Q: What does BEEF-vdW give for cubic NO2 (Im-3, #204)?
A: The bulk modulus B0 is 11 GPa.
When NO2 (ionic nitrosonium nitrate) is measured, the bulk modulus is 45 GPa (zero-pressure value from equation of state).

Q: What does GGA-PBEsol give for BiPdRh (P4/nmm, #129)?
A: The formation energy from the elements is -0.15 eV atom⁻¹.

Task: estimate the GFN1-xTB (tight binding) result for CuAg7 (P4/mmm, #123) (remark: without LO-TO splitting).
Answer: highest phonon wavenumber at q = 0 (without LO–TO splitting) 167 cm^-1

Task: estimate the r²SCAN result for Ti3Cu4SiGe (P-6).
Answer: crystallographic density Dx 6.676 g/cc, average nearest-neighbour interatomic distance 2.418 Å, cell length a 6.116 Å, c-axis lattice parameter 3.828 Å and average nearest-neighbor distance at the 15-coordinate Ti site 2.884 Å